First-principles data

Calculations on HfZrTi$_{2}$O$_{8}$ (hafnium zirconium titanium oxide) (space group C222, #21) with DFT (PBEsol) (remark: doubtful: it includes the strain energy of another functional's geometry) yield an excess enthalpy over a mechanical mixture of I$\bar{4}$m2 ZrTiO$_{4}$ and I$\bar{4}$m2 HfTiO$_{4}$ of 0.383 meV per atom.